DFT results

compound  space group  system  method  result
Li3Mn2NiP3  P4/nmm, #129  -  r²SCAN  net magnetization 0.0 μ_B/atom
BFMg2N2  Imm2, #44  -  r²SCAN  crystallographic density D_x 2.23 g/cm^3; atomization energy per atom 5.05 eV atom⁻¹
C2HoNi  Amm2, #38  -  PBE  bulk modulus B_0 161 GPa
manganese antimonate (MnSb2O6)  P-31m, #162  start: r²SCAN  spin-polarised G₀W₀@r²SCAN  energy of the lowest unoccupied d state above the CBM (G0W0 from r2SCAN) 2.97 eV